First-principles data

compound; space group; theory; mean atomic volume [Å³ per atom]
Mg2AgZn2; C2/c; DFT (r2SCAN); 17.5
CuZrF6·4H2O; P2_1/c; r²SCAN+rVV10; 9.8
K2AgNpCl8; P2/m; r²SCAN+rVV10; 30.0
Y3RhZn8; R3m; DFT (r2SCAN); 17.4
TlCo3O6; C2/m; r²SCAN+U; 11.1
Cs3K2AuSb2; R-3m; r²SCAN+rVV10; 40.0
Rb2NbCl4F2; C2/m; r²SCAN+rVV10; 25.2
Y4Mg3Rh; P4/mmm; DFT (r2SCAN); 25.5
Mg4Au2Zn; R-3m; DFT (r2SCAN); 19.0
HgNb2O6; C2/m; DFT (r2SCAN); 13.6
Ra2NiNpO6; Fm-3m; r²SCAN+U; 14.9
Cs2NbBr6; Fm-3m; r²SCAN+rVV10; 33.9
TiAgSn; P6_3/mmc; DFT (r2SCAN); 19.0
MgAg7Ga2Sn2; Cmmm; DFT (r2SCAN); 19.0
Ba6PtAu; P-31c; DFT (r2SCAN); 51.9
Sn2SbO6; P4_2/mnm; DFT (r2SCAN); 12.6